Computed values

Task: estimate the r2SCAN result for Ta-doped Ir Σ5 (210)[001] symmetric tilt grain boundary (fcc) (substituting on the most open Ir site, one solute atom per 0.83 nm²) (remark: this method missed its lab check).
Answer: energy of the segregated solute minus that of the solute on a substitutional site in bulk Ir -0.09 eV